{"formula": "Ca2IrGe2", "sg": "C2/m", "xc": "DFT (r2SCAN)", "interband ε_2 at 3 eV": 11, "interband ε_2 at 5 eV": 6.9}
{"formula": "MnScN2", "sg": "#12", "xc": "DFT (r2SCAN)", "electric field gradient (EFG) V_zz at manganese nuclei [×10²¹ V/m²]": 1.00, "quadrupole asymmetry parameter for manganese": 0.38, "Mn quadrupolar coupling constant C_Q (absolute value) [MHz]": 7.96, "highest pure quadrupole resonance frequency of manganese [MHz]": 2.32, "electric field gradient (EFG) V_zz at scandium nuclei [×10²¹ V/m²]": -1.63, "quadrupole asymmetry parameter for scandium": 0.59}
{"formula": "SrLaCrO4", "sg": "I4mm", "xc": "r2SCAN+U", "m_e* in the ab plane [mₑ]": 0.64, "electron m* (∥ c) [mₑ]": 1.0}
{"formula": "Zr3SeCl7", "sg": "#156", "xc": "hybrid DFT (HSE06)", "computed E_gap [eV]": 1.2}
{"formula": "LaAg3Al", "sg": "#107", "xc": "DFT (r2SCAN)", "interband ε_2 at 3 eV": 5.1, "interband ε_2 at 5 eV": 7.0}
{"formula": "ZrAs2Se", "sg": "#99", "xc": "r2SCAN+rVV10", "interband ε_2 at 3 eV": 12, "interband ε_2 at 5 eV": 9.5}
{"formula": "NbRh2Ir", "sg": "#123", "xc": "DFT (r2SCAN)", "average interband dielectric loss factor ε″ over the 800–2500 nm band": 34}
{"formula": "Co12Zn2P7", "sg": "#174", "xc": "DFT (r2SCAN)", "Co 3d partial density of states at the Fermi level per eV per Co atom": 0.52, "Zn 3d partial density of states at the Fermi level per eV per Zn atom": 0.004, "P 3p partial density of states at the Fermi level per eV per P atom": 0.10}